The full screw dislocation in GaAs (gallium monoarsenide) (F-43m, #216) (dislocation with b = 1/2⟨110⟩ lying along ⟨110⟩, lowest-lying core structure located, periodic dipole model, 20 Å between cores) was studied in r2SCAN (remark: not checked against measurements), where its shortest Ga-As bond length at the dislocation core equals 2.40 Å, its maximum Ga–As bond length at the dislocation core equals 2.60 Å, its d_As-As (core) equals 2.52 Å and its d_Ga-Ga (core) equals 2.49 Å.